Computed values

Co4B3 (space group C2/c), neutral B vacancy (10-fold site), 42-atom cell, B-rich by HSE06 (remark: doubtful: it includes the strain energy of another functional's geometry) -> ΔE<sub>f</sub> 0.10 eV
trigonal S<sub>10</sub>Sn<sub>2</sub>Ti<sub>2</sub>Zr (space group P3m1, no. 156), neutral interstitial Li, 45 atoms per supercell, pure elements as reference by r2SCAN+D3(BJ) -> ΔE<sub>f</sub> -1.96 eV
tetragonal AlFe<sub>2</sub>Zn (space group P4/mmm, no. 123), neutral Zn vacancy, 32 atoms per supercell, pure elements as reference by PET-OMat-S (machine-learned potential) -> ΔE<sub>f</sub> 1.49 eV
cubic Br<sub>3</sub>SbSr<sub>3</sub> (space group Pm-3m, no. 221), neutral Sr vacancy, 28 atoms per supercell, pure elements as reference by r2SCAN -> ΔE<sub>f</sub> 5.07 eV
tetragonal Ba<sub>2</sub>GeIn<sub>4</sub>Sn<sub>3</sub> (space group P-4m2, no. 115), neutral Ge antisite on the In site (site 1 of 3), 30 atoms per supercell, pure elements as reference by r2SCAN -> ΔE<sub>f</sub> 0.60 eV
BaSrNCl (space group R3m), neutral O interstitial, 28-atom cell, from the pure elements by HSE06 -> ΔE<sub>f</sub> -2.57 eV
monoclinic CGeSiSn (space group Pm, no. 6), neutral Ge vacancy (next to 3 Si and 1 Sn), 32 atoms per supercell, pure elements as reference by r2SCAN+SOC (remark: doubtful: it includes the strain energy of another functional's geometry) -> ΔE<sub>f</sub> 1.85 eV
TaPtSSe3 (space group P3m1), neutral Se vacancy (site 3 of 3), 24-atom cell, from the pure elements by PET-MAD-S 1.6 (machine-learned potential) (remark: doubtful: it includes the strain energy of another functional's geometry) -> ΔE<sub>f</sub> 2.14 eV
triclinic BiO<sub>5</sub>PbV (space group P-1, no. 2), neutral vanadium vacancy, 32 atoms per supercell, pure elements as reference by HSE06 -> ΔE<sub>f</sub> 13.98 eV
tetragonal BiHf<sub>2</sub>InPt<sub>2</sub> (space group I-42d, no. 122), neutral Hf vacancy, 24 atoms per supercell, pure elements as reference by HSE06 (remark: doubtful: it includes the strain energy of another functional's geometry) -> ΔE<sub>f</sub> 4.07 eV
tetragonal Cu<sub>5</sub>Pd<sub>2</sub>Rh (space group I4/mmm, no. 139), neutral Pd vacancy, 32 atoms per supercell, pure elements as reference by vdW-DF3-opt1 (remark: doubtful: it includes the strain energy of another functional's geometry) -> ΔE<sub>f</sub> 1.49 eV
triclinic C<sub>3</sub>Nb<sub>4</sub>TaV (space group P1, no. 1), neutral vanadium vacancy, 36 atoms per supercell, pure elements as reference by PBEsol -> ΔE<sub>f</sub> 4.69 eV
tetragonal AgGa<sub>2</sub>Se<sub>4</sub> (space group P-42m, no. 111), neutral Ga vacancy, 28 atoms per supercell, pure elements as reference by PBEsol -> ΔE<sub>f</sub> 3.49 eV
cubic InPdPtZr (space group F-43m, no. 216), neutral Pt antisite on the In site, 32 atoms per supercell, pure elements as reference by PBEsol -> ΔE<sub>f</sub> 0.09 eV
orthorhombic CuO<sub>6</sub>Pd<sub>3</sub> (space group Cmmm, no. 65), neutral native Cu interstitial, 30 atoms per supercell, pure elements as reference by SevenNet-l3i5 (machine-learned potential) -> ΔE<sub>f</sub> 0.07 eV
TiSn4S2Se8 (space group P3m1), neutral S-on-Se antisite (site 2 of 8), 60-atom cell, from the pure elements by r2SCAN+rVV10 (remark: doubtful: it includes the strain energy of another functional's geometry) -> ΔE<sub>f</sub> -0.23 eV